| Crystal | Symmetry | System | Theory | Remark | Result |
|---|---|---|---|---|---|
| junction between GaAs and In0.1875Ga0.8125As0.3125P0.375Sb0.3125, coherently strained to (001)-oriented GaAs | - | - | HSE06 + spin-orbit coupling | - | conduction-band offset (In0.1875Ga0.8125As0.3125P0.375Sb0.3125 minus GaAs) 0.130 eV; computed band gap of In0.1875Ga0.8125As0.3125P0.375Sb0.3125 1.102 eV |
| Al28.57Mg14.29O57.14 glass | - | chromium substituting for magnesium | DFT-HSE06 | this method missed its lab check; a learned potential made the glass; often inside a band | standard deviation of the vertical +1 → +2 trap level above the valence band edge, taken over sites 0.29 eV |
| As2Cu2O7 | C2/c, #15 | at T = 300 K | DFT-r2SCAN | - | intragrain lattice thermal conductivity along a for a grain size of 100 nm 1.4 W/(m·K); b-axis lattice thermal conductivity of a single 100 nm grain 2.3 W/(m·K); c-axis lattice thermal conductivity of a single 100 nm grain 1.8 W/(m·K) |
| LaO9V3 | C2221, #20 | - | DFT-r2SCAN | - | 1D u_rms(La) at 298 K 0.094 angstrom; 1D u_rms(V) at 298 K 0.113 angstrom; 1D u_rms(O) at 298 K 0.161 angstrom |
| Ga2S2Se2Zn | C2, #5 | - | DFT-r2SCAN | - | 1D u_rms(Zn) at 0 K 0.048 angstrom; 1D u_rms(Ga) at 0 K 0.043 angstrom; 1D u_rms(Se) at 0 K 0.042 angstrom; 1D u_rms(S) at 0 K 0.051 angstrom |
| Nb2PtTa5 | C2/m, #12 | - | DFT-r2SCAN | - | EFG asymmetry parameter η at the Nb site 0.10; platinum electric field gradient (V_zz) 8.71 ×10²¹ V/m²; EFG asymmetry parameter η at the Pt site 0.16 |
| 1T-HfS2 | - | oxygen substituting for sulfur, in the growth regime where the defect forms most readily | r2SCAN+rVV10 with HSE06 band edges | - | formation energy with the Fermi level at midgap 0.73 eV |
| Mn5Rh6Sb | Immm, #71 | - | r2SCAN + spin-orbit coupling | - | anisotropy constant K 0.091 MJ/m³; magnetocrystalline anisotropy energy 0.020 meV per magnetic atom |
| Co3Fe | Immm, #71 | - | r2SCAN + spin-orbit coupling | - | anisotropy constant K 0.16 MJ/m³; magnetocrystalline anisotropy energy 0.011 meV per magnetic atom; magnetic anisotropy field H_K 0.18 T; upper bound on (BH)_max 289 kJ/m³ |
| CCrFe2 | Pnma, #62 | - | r2SCAN + spin-orbit coupling | - | μ_orb of Cr (spins ∥ c) -0.010 μB; Fe orbital moment for magnetization along the a axis 0.045 μB |
| Ge(111)/TiFe2 interface | - | - | DFT-r2SCAN | - | specific interface energy γ_i 0.28 J/m² |
| IrLaPtSn2 | P4/nmm, #129 | - | DFT-r2SCAN | - | iridium electric field gradient (V_zz) -0.94 ×10²¹ V/m²; EFG asymmetry parameter η at the Ir site 0.00 |
| AlIrMnPt | I-4m2, #119 | - | r2SCAN + spin-orbit coupling | - | μ_orb of Mn (spins ∥ c) 0.053 μB; Mn orbital moment for magnetization along the a axis 0.040 μB |
| I4/mmm Bi2O2Se(112) on P63/mmc InGaO3(0001) | - | - | r2SCAN+rVV10 with HSE06 band edges | this method missed its lab check | conduction-band offset (Bi2O2Se minus InGaO3) -0.49 eV |
| F7IrY | P21/c, #14 | - | DFT-r2SCAN | - | bandgap calculated with spin–orbit coupling (SOC) 0.72 eV |
| IrTi2Zn5 | Pbam, #55 | recoil-free γ-ray resonance absorption by iridium-193 | DFT-r2SCAN | - | Mössbauer quadrupole splitting of iridium 2.37 mm/s; iridium electric field gradient (V_zz) 13.8 ×10²¹ V/m²; EFG asymmetry parameter η at the Ir site 0.84 |